First-principles data

At the hybrid DFT (HSE06) level, Ca3Pt2Rh2Ge4 in Immm shows a D(E) averaged from about 0.4 eV below to about 0.4 eV above E_F of 0.313 states/eV per atom.
According to hybrid DFT (HSE06), a neutral Zr vacancy (7-fold site) in Zr5Pb3Te in P63/mcm (36-atom cell) has a D(E) averaged from about 0.4 eV below to about 0.4 eV above E_F of 0.416 states/eV per atom.
At the r²SCAN+D3(BJ)-ATM level, Pt_Ru in LaRu2Ga2 in I4/mmm, #139 (1 in 10) shows a D(E) averaged from about 0.4 eV below to about 0.4 eV above E_F of 0.622 states/eV per atom.
At the r²SCAN-L level, Zr5P2S4 in R-3m, #166 shows a D(E) averaged from about 0.4 eV below to about 0.4 eV above E_F of 0.373 states/eV per atom.
According to hybrid DFT (HSE06), RuIr3Si2 in Pmc2_1, #26 has a D(E) averaged from about 0.4 eV below to about 0.4 eV above E_F of 0.318 states/eV per atom.
According to DFT-PBEsol, neutral v_Sc (site 2 of 2) in Sc6Sb3AsSe2 in C2/m, #12 (36-atom cell) has a D(E) averaged from about 0.4 eV below to about 0.4 eV above E_F of 0.325 states/eV per atom.
According to DFT (r2SCAN), EuCr2As2 in Immm, #71 has a D(E) averaged from about 0.4 eV below to about 0.4 eV above E_F of 1.070 states/eV per atom and a largest on-site spin moment of 6.858 μ_B.
According to hybrid DFT (HSE06), MgGa in P-1, #2 has a D(E) averaged from about 0.4 eV below to about 0.4 eV above E_F of 0.269 states/eV per atom.